Simulation summary

Calculations on a neutral Pd monovacancy (VPd) (site 3 of 4) in tetragonal Ga$_{2}$Pd$_{9}$Mn (P4/mmm) (relative to the pure elements, supercell of 48 atoms) with r²SCAN+rVV10 (remark: not the ground state; doubtful: it includes the strain energy of another functional's geometry) yield a formation energy of 1.2 eV.
Calculations on Au substituting for Pt (site 3 of 3) in Pt3SnSeS7 (Cm) (8.33% Au) with HISS yield a net spin moment of the cell of 1 μB and a largest spin moment on one atom of 0.238 μB.
Calculations on delta-Al$_{3}$Ni$_{2}$ with r2SCAN yield a volume of 13 Å³ per atom.
Calculations on monoclinic Zn$_{7}$Ir$_{5}$Sr (C2) with r2SCAN yield a lattice constant a of 10.39 Å, a lattice constant b of 8.546 Å and a lattice constant c of 5.490 Å.
With HSE06, we obtain for the (0 0 1) facet of tetragonal CaSr$_{8}$ (I4/mmm) (11.8 Å thick film) a density of states within about 0.2 eV of the Fermi level of 1.133 states/eV per atom.
Calculations on a neutral Si vacancy (10-fold site) in Mn6B2Si (Immm) (36-atom cell, from the pure elements) with r2SCAN (remark: doubtful: the cells may be in different spin or electronic states, so their differences needn't come from the stated change) yield a formation energy of -3.1 eV.
With PBEsol, we obtain for a slab cut parallel to the (311) plane of purple plague (slab thickness of about 13 Å) a work function of 4.7 eV.
Calculations on the (1 0 0) facet of tetragonal Al$_{4}$GaSb$_{5}$ (I$\bar{4}$m2) (4.4 Å thick film) with HSE06 yield a surface energy of 0.5 J/m².